formula, space group, system, theory, formation energy [eV/atom]
La2CoNi, "P-3m1, no. 164", 3:3 superlattice, MACE-MPA-0 (machine-learned potential), -0.2
BaWNiAs2, "I-4m2, no. 119", -, SevenNet-0 (machine-learned potential), -0.5